LaRh$_2$In$_2$ (P4/nmm) by r²SCAN → formation energy -0.6 eV/atom
Ta$_3$MnCo$_8$ (P$\bar{4}$m2) by r²SCAN → formation energy -0.1 eV/atom
potassium hexabromopalladate(IV) (Fm$\bar{3}$m) by r2SCAN+rVV10 → formation energy -1.1 eV/atom
NbMn$_6$Ga$_2$Ge$_4$ (P6/mmm) by GGA-PBE → formation energy -0.2 eV/atom
Rb$_4$I$_3$Br (Cmmm) by r2SCAN+rVV10 → formation energy -1.8 eV/atom
YCoGa (P-62m) by r²SCAN → formation energy -0.4 eV/atom
BaSi$_2$S$_5$ (I$\bar{4}$2d) by r²SCAN → formation energy -1.3 eV/atom
Li4ZnIrO6 (C2/m) by r²SCAN → formation energy -1.7 eV/atom
K$_4$CdZnS$_4$ (I222) by r2SCAN+rVV10 → formation energy -1.2 eV/atom
LaPt2Pb (P63/mmc) by r²SCAN → formation energy -0.8 eV/atom
LiSiB$_3$ (R$\bar{3}$m) by GGA-PBE → formation energy -0.1 eV/atom
Ba$_3$GeO$_5$ (I4/mcm) by r²SCAN → formation energy -2.7 eV/atom
UMnC$_2$ (Pnma) by r²SCAN → formation energy -0.2 eV/atom
Cs$_3$Mn$_4$Sb$_2$Cl$_{17}$ (P$\bar{3}$m1) by r2SCAN+U+rVV10 → formation energy -1.6 eV/atom
Cs$_4$SrSn$_3$Se$_9$ (R3) by r2SCAN+rVV10 → formation energy -1.2 eV/atom
YTOS (I4/mmm) by r²SCAN → formation energy -3.2 eV/atom
Cs$_2$KLaP$_2$ (Ibam) by r²SCAN → formation energy -0.8 eV/atom
Lu$_3$RhAl$_5$ (P$\bar{6}$2m) by r²SCAN → formation energy -0.7 eV/atom
Rb$_4$S$_3$ (Pmmm) by r2SCAN+rVV10 → formation energy -1.1 eV/atom
CuFe$_2$InTe$_4$ (I$\bar{4}$2m) by r²SCAN → formation energy -0.2 eV/atom
Pb$_2$MgF$_6$ (Fmm2) by r²SCAN → formation energy -3.0 eV/atom
KNaGe$_2$H$_6$ (Cm) by r²SCAN → formation energy -0.1 eV/atom
iron dioxide (Pa$\bar{3}$) by r2SCAN+U → formation energy -1.1 eV/atom
GdPtAl$_2$ (Cmcm) by r²SCAN → formation energy -1.0 eV/atom